Calculated properties

TaSbO5 [Cc] by r²SCAN => theoretical band gap Eg 3.02 eV
Ni16CoSi7O32 [Cm] by r2SCAN+U => theoretical band gap Eg 1.54 eV
MoNi20Zn2B6 [Imm2] by r²SCAN => theoretical band gap Eg 0.00 eV
Ni3Mo4O15 [P-1] by r2SCAN+U+rVV10 => theoretical band gap Eg 2.54 eV
Mo2P2O7 [C2/c] by r2SCAN+U => theoretical band gap Eg 3.72 eV
LiZn2InSeS3 [Pmn21] by HSE06 => theoretical band gap Eg 3.03 eV
Ca3LaGdTh3Br24 [Pm] by r2SCAN+rVV10 => theoretical band gap Eg 2.41 eV
bismuth indium sulfide Bi3InS6 [P21/m] by an optimally tuned hybrid with spin-orbit coupling => theoretical band gap Eg 1.32 eV
MnGa3Nb11MoO36 [P1] by HSE06 => theoretical band gap Eg 2.75 eV
Ba3Ca2CuV3O13 [P63/m] by r²SCAN => theoretical band gap Eg 2.41 eV
potassium barium aluminum oxide KBa2AlO4 [P213] by HSE06 => theoretical band gap Eg 5.02 eV
K15Al17Se32 [P1] by HSE06 => theoretical band gap Eg 3.13 eV
Li4Ca4Si2S5 [P-3m1] by r²SCAN => theoretical band gap Eg 1.01 eV
RbKO [Pnma] by HSE06 => theoretical band gap Eg 3.59 eV
K4MgS3 [P-1] by HSE06 => theoretical band gap Eg 3.66 eV
Th2CN [R-3m] by HSE06 => theoretical band gap Eg 0.00 eV